DFT results

compound; system; functional; remark; shortest interfacial O-Ti bond, adsorbate O to substrate Ti [Å]
BuPO3H2 adsorbed on TiN(111), with a full layer of O in the places of the next N; adsorbed as the whole molecule, 0.68 per square nanometre; rev-vdW-DF2; "an idealized termination; at best metastable, as a reacted form is lower in r2SCAN+rVV10; a bond of the surface opens"; 1.92